First-principles data

wurtzite ZnO in P6₃mc, Ru-on-Zn substitution, charge 0, spin 2, about Cs symmetry, nucleus: Zn with 4 O at 1.96 to 1.98 Å, 3.13 Å from the atom with the most spin, mean of 2 alike by HSE06 hybrid DFT (remark: the isotropic part lacks core polarization) -> a_iso(⁶⁷Zn) -0.86 MHz, ⁶⁷Zn anisotropic hyperfine constant b (A∥ = a + 2b) -0.16 MHz